Calculated properties

compound & case & method & remark & kinetic isotope effect on the forward rate, hydrogen over deuterium (at 125 °C) & kinetic isotope effect on the forward rate, hydrogen over deuterium (at 400 °C) \\
\hline
silicon dangling bond with two Si neighbors and one O neighbor, near the interface between Si(001) and SiO$_2$ & 1.2 Å into the Si from interface 1, total charge 0, reaction: Si-H + H2O → Si-OH + H2 & r²SCAN + harmonic transition-state theory & one path at one site in one model; only H's modes are counted; no tunnelling; not checked against measurements & 5.0 & 2.8 \\